DFT results

r²SCAN gives CdTe (F-43m) (under uniaxial compression along [110], all other stress components relaxed) (remark: past the first instability in r2SCAN) a length of the most stretched Cd–Te bond at 24% compressive strain of 2.855 Å.